Within transition-state theory on optB88-vdW//r²SCAN+rVV10 (no better than guessing on published processes), the initial uptake of (benzene)(1,3-cyclohexadiene)ruthenium after the inhibitor aniline (100 Pa; a layer with a one-molecule gap in each cell wherever it stays) on clean Ru(0001) vs. amorphous SiO2 with 4.1 OH/nm² (at 10 Pa precursor) (remark: r2SCAN+rVV10 missed its lab check on sticking probabilities; first steps on ideal surfaces, not a film's selectivity; one patch of a glass that a learned potential made; the limits are for a further step that takes 1 s or no time; the slab has a lower form; this approach missed its lab check on selectivity; uptake on Ru(0001) may be too high; uptake on SiO2 may be too low) is found to have a lower bound on log10 of the ratio of uptake rates, Ru(0001) to SiO2, at 150 °C of 0.0, a lower bound on log10 of the ratio of uptake rates, Ru(0001) to SiO2, at 250 °C of 0.6, a lower bound on log10 of the ratio of uptake rates, Ru(0001) to SiO2, at 350 °C of 1.3, an upper limit of log10 of the uptake rate on Ru(0001) over that on SiO2 at 150 °C of 1.1, an upper limit of log10 of the uptake rate on Ru(0001) over that on SiO2 at 250 °C of 4.5 and an upper limit of log10 of the uptake rate on Ru(0001) over that on SiO2 at 350 °C of 6.9.